First-principles data

interstitial O atom in the vicinity of the a-HfO₂/a-InGaZn₄O₇ interface, inside the amorphous HfO₂ film, 1.9 Å off interface 1, +2 state bonded to 2 hafnium and 1 oxygen, -2 state bonded to 4 hafnium by DFT-HSE06 (remark: one site in one model; a metastable level; this method missed its lab check; includes rebonding) → vertical trap level E_T − E_V(a-InGaZn₄O₇) for charge -1 → -2 3.11 eV, E(q = -2, geometry of q = -1) − E(q = -2, relaxed geometry) 1.71 eV, ΔQ (-1/-2) 5.2 amu^½ Å
oxygen vacancy near the a-Al₂O₃/a-InGaZn₄O₇ interface, interface 1, depth 0.7 Å into a-Al₂O₃, CN(Al) = 2, CN(Zn) = 1 by DFT-HSE06 (remark: one site in one model; one charge is only metastable; includes a wider rearrangement of the stack; not converged with the cell's size; a lower structure may be missing; this method missed its lab check; includes rebonding) → vertical trap level E_T − E_V(a-InGaZn₄O₇) for charge +1 → +2 0.51 eV, E(q = +2, geometry of q = +1) − E(q = +2, relaxed geometry) 3.43 eV, ΔQ (+2/+1) 11.9 amu^½ Å